bare copper(111), reaction Ru(EtCp)2 → C14H17Ru* + H* (by C-H scission; Ru(EtCp)2 = bis(ethylcyclopentadienyl)ruthenium) at a full inhibitor layer of 1,3-diisopropylimidazol-2-ylidene (bound by IiPr → IiPr*; 1.3 per nm²), surface cell area 1.48 nm², p = 10 Pa
functional: transition-state theory on optB88-vdW//r2SCAN+rVV10
remark: not checked against measurements; with estimated vibrations
Arrhenius activation energy of the surface reaction starting from the adsorbed state at 250 °C: 2.18 eV
log10 k_fwd (k_fwd in s⁻¹, adsorbed reactant) at 250 °C: -7.2
log10 of the rate constant of the reverse reaction in s⁻¹ at 250 °C: 7.2
log10 of the reaction probability per surface collision at 250 °C: -17.0

amorphous MoO3 with an OH density of 4.1 nm⁻², as a model of native Mo oxide, reaction C6H11* + H2 → C6H12 + H* at a full inhibitor layer of 3-hexyne (bound by hexyne + H* → C6H11*; 2.7 per nm²), surface cell area 1.46 nm², p = 10 Pa
functional: transition-state theory on r2SCAN+rVV10
remark: this method missed its lab check on layers' densities and losses; one patch of a glass that a learned potential made
Arrhenius activation energy of the surface reaction starting from the adsorbed state at 250 °C: 1.75 eV
log10 of the attempt frequency for reaction from the adsorbed state in s⁻¹ at 250 °C: 12.3
log10 k_fwd (k_fwd in s⁻¹, adsorbed reactant) at 250 °C: -4.6
log10 of the reaction probability per surface collision at 250 °C: -18.0

dried a-SiO2 with strained, exposed Si sites and 1.4 free OH/nm², reaction O-H* + Hf(NMe2)4 → O-Hf(NMe2)3* + HNMe2 (Hf(NMe2)4 = tetrakis(dimethylamido)hafnium) at a full inhibitor layer of aniline (bound by aniline → C6H6N* + H*; 1.4 per nm²), surface cell area 1.45 nm², p = 10 Pa
functional: transition-state theory on ωB97M-V//r2SCAN+rVV10
remark: not checked against measurements; from a constrained structure, not a true saddle; one patch of a glass that a learned potential made; the slab has a lower form; with estimated vibrations
Arrhenius activation energy of the surface reaction starting from the adsorbed state at 250 °C: 0.97 eV
log10 k_fwd (k_fwd in s⁻¹, adsorbed reactant) at 250 °C: 3.7
log10 of the rate constant of the reverse reaction in s⁻¹ at 250 °C: 5.9
log10 of the reaction probability per surface collision at 250 °C: -0.1

bare W(110), reaction [C6H6N]* + AlCl3 → Cl* + [C6H6N]AlCl2* at a full inhibitor layer of aniline (bound by aniline → C6H6N* + ½ H2; 2.7 per nm²), 1.48 nm² cell, gas at 10 Pa
functional: transition-state theory on r2SCAN+rVV10
remark: not checked against measurements; with estimated vibrations
Arrhenius activation energy of the surface reaction starting from the adsorbed state at 250 °C: 1.33 eV
log10 of the attempt frequency for reaction from the adsorbed state in s⁻¹ at 250 °C: 13.1
log10 k_fwd (k_fwd in s⁻¹, adsorbed reactant) at 250 °C: 0.3
log10 of the rate constant of the reverse reaction in s⁻¹ at 250 °C: 3.1
lg(r_f / s⁻¹) per site, reverse reaction excluded, T = 250 °C: 0.3

bare ruthenium(0001), reaction [C4H11O3Si]H* + HfCp(NMe2)3 → [C4H11O3Si]Hf(C5H5)(NMe2)2* + HNMe2 (HfCp(NMe2)3 = (cyclopentadienyl)tris(dimethylamido)hafnium) at a full inhibitor layer of butyltrihydroxysilane (bound by Si(nBu)(OH)3 → SiC4H11O3* + ½ H2; 5.1 per nm²), surface cell area 1.57 nm², p = 10 Pa
functional: transition-state theory on rev-vdW-DF2//r2SCAN+rVV10
remark: not checked against measurements; from a constrained structure, not a true saddle; with estimated vibrations
Arrhenius activation energy of the surface reaction starting from the adsorbed state at 250 °C: 4.13 eV
log10 k_fwd (k_fwd in s⁻¹, adsorbed reactant) at 250 °C: -31.5
log10 of the reaction probability per surface collision at 250 °C: -45.5

bare cobalt(0001), reaction [C4H10O3P]* + HfCl4 → Cl* + [C4H10O3P]HfCl3* at a full inhibitor layer of butylphosphonic acid (bound by BuPO3H2 → PC4H10O3* + ½ H2; 5.4 per nm²), less one molecule per cell,, surface cell area 1.47 nm², p = 10 Pa
functional: transition-state theory on optB88-vdW//r2SCAN+rVV10
remark: not checked against measurements; from a constrained structure, not a true saddle; the top may be a constrained point on the way into the layer; with estimated vibrations
Arrhenius activation energy of the surface reaction starting from the adsorbed state at 250 °C: 0.83 eV
log10 k_fwd (k_fwd in s⁻¹, adsorbed reactant) at 250 °C: 4.1
log10 of the rate constant of the reverse reaction in s⁻¹ at 250 °C: 0.0
lg(r_f / s⁻¹) per site, reverse reaction excluded, T = 250 °C: -2.3

hydroxylated rutile SnO2(110) carrying 4.7 terminal OH per nm² and 4.7 bridging OH per nm², reaction O-H* + HfCl4 → O-HfCl3* + HCl, surface cell area 1.29 nm², p = 10 Pa
functional: transition-state theory on rev-vdW-DF2//r2SCAN+rVV10
remark: this method missed its lab check on sticking probabilities; sensitive to the slab's thickness
Arrhenius activation energy of the surface reaction starting from the adsorbed state at 250 °C: 0.67 eV
log10 k_fwd (k_fwd in s⁻¹, adsorbed reactant) at 250 °C: 5.5
log10 of the rate constant of the reverse reaction in s⁻¹ at 250 °C: 10.0
log10 of the reaction probability per surface collision at 250 °C: 0.0

GaN(0001) with three OH and one H2O per four surface Ga atoms, reaction Ru(tmm)(CO)3 → Ru(tmm)(CO)2* + CO (Ru(tmm)(CO)3 = tricarbonyl(trimethylenemethane)ruthenium), surface cell area 1.05 nm², p = 10 Pa
functional: transition-state theory on r2SCAN+rVV10
remark: this method missed its lab check on sticking probabilities; the polar slab has an unscreened field; the slab has a lower form
Arrhenius activation energy of the surface reaction starting from the adsorbed state at 250 °C: 1.69 eV
log10 of the attempt frequency for reaction from the adsorbed state in s⁻¹ at 250 °C: 13.1
log10 k_fwd (k_fwd in s⁻¹, adsorbed reactant) at 250 °C: -3.2
log10 of the rate constant of the reverse reaction in s⁻¹ at 250 °C: 8.6
log10 of the reaction probability per surface collision at 250 °C: -16.1

amorphous WO3 surface bearing 4.1 OH groups per square nanometer, a model of the native oxide on W metal, reaction MoCl5 → MoCl4* + Cl* at a full inhibitor layer of acetic acid (bound by AcOH + OH* → C2H3O2* + H2O; 3.4 per nm²), less one molecule per cell,, surface cell area 1.46 nm², p = 10 Pa
functional: transition-state theory on HSE06-D3(BJ)//r2SCAN+rVV10
remark: not checked against measurements; a higher saddle may lie on the way; an unconfirmed saddle; one patch of a glass that a learned potential made; with estimated vibrations
Arrhenius activation energy of the surface reaction starting from the adsorbed state at 400 °C: 0.71 eV
log10 k_fwd (k_fwd in s⁻¹, adsorbed reactant) at 400 °C: 7.2
log10 of the rate constant of the reverse reaction in s⁻¹ at 400 °C: 6.2
lg(r_f / s⁻¹) per site, reverse reaction excluded, T = 400 °C: 2.4

bare Pt(111), reaction MoCl5 → MoCl4* + Cl* at a full inhibitor layer of butylphosphonic acid (bound by BuPO3H2 → PC4H10O3* + ½ H2; 4.8 per nm²), less one molecule per cell,, 1.67 nm² cell, gas at 10 Pa
functional: transition-state theory on rev-vdW-DF2//r2SCAN+rVV10
remark: not checked against measurements; the reference layer relaxed to a lower form; with estimated vibrations
Arrhenius activation energy of the surface reaction starting from the adsorbed state at 400 °C: 0.72 eV
log10 k_fwd (k_fwd in s⁻¹, adsorbed reactant) at 400 °C: 7.8
log10 of the rate constant of the reverse reaction in s⁻¹ at 400 °C: 6.6
lg(r_f / s⁻¹) per site, reverse reaction excluded, T = 400 °C: 3.2

pristine TiN(100), reaction [C6H5N]H* + Mn(iPr-amd)2 → [C6H5N]Mn(iPr-amd)* + HiPr-amd (Mn(iPr-amd)2 = bis(N,N'-diisopropylacetamidinato)manganese) at a full inhibitor layer of aniline (bound by aniline → C6H6N* + ½ H2; 4.5 per nm²), less one molecule per cell,, surface cell area 1.78 nm², p = 10 Pa
functional: transition-state theory on optB88-vdW//r2SCAN+rVV10
remark: not checked against measurements; a higher saddle may lie on the way; an unconfirmed saddle; with estimated vibrations
Arrhenius activation energy of the surface reaction starting from the adsorbed state at 250 °C: 2.88 eV
log10 k_fwd (k_fwd in s⁻¹, adsorbed reactant) at 250 °C: -15.7
log10 of the rate constant of the reverse reaction in s⁻¹ at 250 °C: 10.7
log10 of the reaction probability per surface collision at 250 °C: -26.1

hydroxylated monoclinic ZrO2(-111), with 4.5 bridging OH per nm², reaction Mo(cht)(CO)3 → Mo(cht)(CO)2* + CO (Mo(cht)(CO)3 = tricarbonyl(cycloheptatriene)molybdenum), 1.33 nm² cell, gas at 10 Pa
functional: transition-state theory on rev-vdW-DF2//r2SCAN+rVV10
remark: this method missed its lab check on sticking probabilities; a lower, reacted state exists; includes a rearrangement of the surface; the saddle may be that of another motion; with estimated vibrations
Arrhenius activation energy of the surface reaction starting from the adsorbed state at 250 °C: 1.92 eV
log10 k_fwd (k_fwd in s⁻¹, adsorbed reactant) at 250 °C: -5.8

amorphous HfO2 with 6.7 OH/nm², reaction O-H* + HfI4 → O-HfI3* + HI at a full inhibitor layer of (dimethylamino)trimethylsilane (bound by SiMe3(NMe2) + H* → SiC3H9* + C2H7N; 2.5 per nm²), less one molecule per cell,, surface cell area 1.19 nm², p = 10 Pa
functional: transition-state theory on optB88-vdW//r2SCAN+rVV10
remark: not checked against measurements; a higher saddle may lie on the way; a lower path may exist; from a constrained structure, not a true saddle; one patch of a glass that a learned potential made; the rate leaves out the wait in a deeper state, so may be far too fast; the top may be a constrained point on the way into the layer; with estimated vibrations
Arrhenius activation energy of the surface reaction starting from the adsorbed state at 250 °C: 0.78 eV
log10 k_fwd (k_fwd in s⁻¹, adsorbed reactant) at 250 °C: 5.3

(110) face of molybdenum with a half monolayer of atomic oxygen adsorbed in threefold hollow positions (2×1 periodicity), reaction Ru(tmm)(CO)3 → C7H5O3Ru* + H* (by C-H scission, on the surface's metal atoms; Ru(tmm)(CO)3 = tricarbonyl(trimethylenemethane)ruthenium), surface cell area 1.12 nm², p = 10 Pa
functional: transition-state theory on r2SCAN+rVV10
remark: this method missed its lab check on sticking probabilities; a lower, reacted state exists; the saddle may be that of another motion
Arrhenius activation energy of the surface reaction starting from the adsorbed state at 250 °C: 1.06 eV
log10 of the attempt frequency for reaction from the adsorbed state in s⁻¹ at 250 °C: 14.2
log10 k_fwd (k_fwd in s⁻¹, adsorbed reactant) at 250 °C: 4.0
log10 of the rate constant of the reverse reaction in s⁻¹ at 250 °C: 1.9
log10 of the reaction probability per surface collision at 250 °C: -5.7

a-Al2O3 (F coverage: 7.2 nm⁻²), reaction F* + Hf(MeCp)2Me(OMe) → OMe* + Hf(MeCp)2MeF (Hf(MeCp)2Me(OMe) = methoxo(methyl)bis(methylcyclopentadienyl)hafnium), surface cell area 2.22 nm², p = 10 Pa
functional: transition-state theory on rev-vdW-DF2//r2SCAN+rVV10
remark: this method missed its lab check on sticking probabilities; a higher saddle may lie on the way; one patch of a glass that a learned potential made; the slab has a lower form
Arrhenius activation energy of the surface reaction starting from the adsorbed state at 250 °C: 1.20 eV
log10 k_fwd (k_fwd in s⁻¹, adsorbed reactant) at 250 °C: 0.6
log10 of the rate constant of the reverse reaction in s⁻¹ at 250 °C: 7.4
log10 of the reaction probability per surface collision at 250 °C: -2.3

amorphous Si3N4 with 4.3 NH2 and 4.3 NH per 100 Å² of surface, reaction N-H* + HfCp(NMe2)3 → N-Hf(C5H5)(NMe2)2* + HNMe2 (HfCp(NMe2)3 = (cyclopentadienyl)tris(dimethylamido)hafnium), surface cell area 1.16 nm², p = 10 Pa
functional: transition-state theory on optB88-vdW//r2SCAN+rVV10
remark: r2SCAN+rVV10 missed its lab check on sticking probabilities; a lower, reacted state exists; its edge-sharing tetrahedra may be unusually reactive; one patch of a glass that a learned potential made; the slab has a lower form
Arrhenius activation energy of the surface reaction starting from the adsorbed state at 250 °C: 0.57 eV
log10 k_fwd (k_fwd in s⁻¹, adsorbed reactant) at 250 °C: 5.6
log10 of the rate constant of the reverse reaction in s⁻¹ at 250 °C: 10.1
log10 of the reaction probability per surface collision at 250 °C: -2.4